the reaction BH3* → BH2* + H* on Mo(110) precovered with 2.9 (CH3)3CN per nm² (1.75 nm² cell) was studied in optB88-vdW//rev-vdW-DF2 (remark: the same calculation in rev-vdW-DF2 missed its lab check on clean surfaces' barriers; the barrier may be too high, as the path starts above the reactants' lowest state; the clean surface's cell may differ in width), where its coverage-induced shift of the transition-state energy from its clean-surface value, both relative to the gas phase equals 0.10 eV.